Q: What does HSE06 give for AgCsO (space group #139)?
A: The computed smallest direct band-gap energy E_g,dir is 2.72 eV, the computed band gap with SOC is 2.71 eV, the theoretical density is 5.11 g/cc and the E_hull (compound itself excluded from the hull) is -90 meV per atom.
In the lab, AgCsO (KAgO type, I-4) shows a density of 5.1 g/cm³ (directly measured density).

Task: estimate the HSE06 result for Rb2Sn3O7 (space group Pnma).
Answer: computed smallest direct band-gap energy E_g,dir 3.41 eV and computed band gap with SOC 3.41 eV